DFT results

* amorphous Ga$_2$O$_3$, Ga atom (bonded to 4 O; 3.34 Å from the defect) at an O vacancy (charge 0; the missing O was bonded to 3 Ga; nearest metals Ga at 1.4 Å, Ga at 1.8 Å, Ga at 2.2 Å, Ga at 2.8 Å and Ga at 3.0 Å): DFT-r2SCAN (remark: not checked against measurements; a learned potential made the glass; with the core hole its sign may differ) initial-state Ga 1s binding-energy shift (relative to its element's mean in the defect-free film) 0.37 eV, initial-state Ga 1s binding-energy shift (relative to the same atom without the defect) 0.26 eV